DFT results

Formula & Space group & System & Functional & Result \\
\hline
δ-InNi & - & - & HSE06 & mean density of states in a window of roughly ±0.4 eV centred on E$_F$ 0.349 states/eV per atom \\
In$_4$GaAs$_3$N$_2$ & Imm2 & - & r²SCAN & average nearest-neighbor distance around As (CN = 4) 2.589 Å \\
KNaLiAsS4 & I-4 & - & HSE06 & heat of formation -0.9 eV/atom \\
Co$_2$YP$_2$ & I4/mmm & - & GGA-PBEsol & magnetic moment 0.2 Bohr magnetons per atom \\
ScGa$_3$Zn$_2$O$_8$ & R$\bar{3}$m & - & TASK & m$_h$* (harmonic average over directions) 1.484 mₑ \\
Al$_3$Ni$_5$ & Im$\bar{3}$m & - & GGA-PBEsol & volume 11 Å3/atom \\
CuNiIr & I4mm & - & GGA-PBEsol & Debye temperature Θ$_D$ from the average sound velocity 381.3 K \\
ZnPd$_2$Ta$_3$ & P4mm & cell parameters taken from Zr$_3$Pd$_2$Zn & GGA-PBEsol & mean density of states in a window of roughly ±0.2 eV centred on E$_F$ 0.769 states/eV per atom; orientationally averaged unscreened plasma frequency 3.539 eV; ab-plane unscreened plasma frequency 4.082 eV; Drude plasma frequency for light polarized along c 2.058 eV; (ρλ)_avg over directions 15.43 10⁻¹⁶ Ω m²; ρ$_{0λ}$ within the basal plane 11.54 10⁻¹⁶ Ω m² \\